revTPSS gives Zr4C3N (R-3m) (-2.25% biaxial strain in the (0001) plane) a density of states within about 0.2 eV of the Fermi level of 0.183 states/eV per atom. In the lab, Li (Im-3m) shows a shear modulus of 4.22 GPa and a Young's modulus of 11.47 GPa. DFT (PBE) predicts that Li (Fm-3m) has a density of states within about 0.2 eV of the Fermi level of 0.499 states/eV per atom, a mean Fermi velocity of 7.935 10⁵ m/s, a shear modulus (Hill average) of 5.63 GPa, a Young's modulus (Hill average) of 14.86 GPa, an elastic constant C11 of 16.27 GPa and an elastic constant C12 of 12.60 GPa. SCAN gives orthorhombic WVN2 (Pmm2, No. 25) a density of states within about 0.2 eV of the Fermi level of 0.452 states/eV per atom and a mean Fermi velocity of 4.074 10⁵ m/s. DFT (PBEsol) predicts that tetragonal In2ScAlO6 (P4/mmm, No. 123) (in the Bi2ScAlO6 lattice) has a density of states within about 0.2 eV of the Fermi level of 0.399 states/eV per atom. DFT (PBEsol) predicts that rhombohedral ordered InP0.5Sb0.5 (R-3m, No. 166) ((0001) plane strained biaxially by +3%, remaining dimensions unchanged) has a density of states within about 0.2 eV of the Fermi level of 0.512 states/eV per atom, a mean Fermi velocity of 7.602 10⁵ m/s, an energy relative to the unstrained cell of 16.52 meV/atom and a mean in-plane stress, positive in tension of 3.888 GPa. rSCAN predicts that Ti2PSn (P63/mmc) (on the lattice of Ti2BSn) has a density of states within about 0.2 eV of the Fermi level of 0.620 states/eV per atom. r2SCAN+rVV10 predicts that CuGaO2 (Cmc21) has a density of states within about 0.2 eV of the Fermi level of 0.357 states/eV per atom. DFT (r2SCAN) gives monoclinic Ni3Sn2Bi2 (C2/m, No. 12) (biaxial ε_∥ = -3%, (010) plane) (remark: doubtful: the k-mesh, or the interpolation on it, may be too coarse) a density of states within about 0.2 eV of the Fermi level of 0.420 states/eV per atom. DFT (PBEsol) gives rock-salt LuTe (Fm-3m) a density of states within about 0.2 eV of the Fermi level of 0.593 states/eV per atom and a mean Fermi velocity of 7.707 10⁵ m/s. DFT (PBEsol) predicts that η-Hf3N2 (R-3m, No. 166) ([0001] axis strained uniaxially by +2%) has a density of states within about 0.2 eV of the Fermi level of 0.339 states/eV per atom. DFT (r2SCAN) predicts that monoclinic LaZr3Si4 (Pm, No. 6) (biaxial ε_∥ = -2.25%, (001) plane) has a density of states within about 0.2 eV of the Fermi level of 0.414 states/eV per atom, an energy relative to the unstrained cell of 12.50 meV/atom and a mean in-plane stress, positive in tension of -4.611 GPa. DFT-LDA gives a sheet of CuAlPBr (remark: doubtful) a density of states within about 0.2 eV of the Fermi level of 0.587 states/eV per atom.